DFT results

crystal  symmetry  functional  result
C₁₈H₁₀CrO₅  P1̄  r2SCAN+rVV10  ⟨V_Bader⟩(Cr) 9.0 Å3; ⟨V_Bader⟩(H) 6.1 Å3; ⟨V_Bader⟩(C) 10.0 Å3; ⟨V_Bader⟩(O) 18.1 Å3
Bi₂RuTi₆  P6̄2m  r2SCAN meta-GGA  ⟨V_Bader⟩(Ti) 13.2 Å3; ⟨V_Bader⟩(Ru) 27.2 Å3; ⟨V_Bader⟩(Bi) 31.2 Å3